{"compound": "dried amorphous SiO2, with strained, exposed Si and 1.4 free OH per nm²", "system": "Hf atom (in Cl3Hf; bonded to 3 Cl, and to O of the surface) of the adsorbed product of the step O-H* + HfCl4 → O-HfCl3* + HCl, coverage 0.69 per nm²", "method": "r2SCAN on r2SCAN+rVV10 geometries", "remark": "one small patch, and a learned potential made the glass; the surface is metastable, as it has a lower form; the product may have lower forms", "Bader charge of Hf (ground state) [e]": 2.40, "Bader charge of Hf (with the core hole, counting its charge) [e]": 2.45, "adsorbate's gain of Bader electrons with the core hole (which overstates the charge transfer)": 0.24}
{"compound": "PCl3(ads) on surface-fluorinated α-phase Al2O3(0001) with 15.3 bridging F per 100 Å²", "system": "molecular adsorption, coverage 0.73 nm⁻²", "method": "r2SCAN+rVV10", "net Bader charge on the adsorbate [e]": 0.02, "vacuum level shift on adsorption [eV]": -0.13}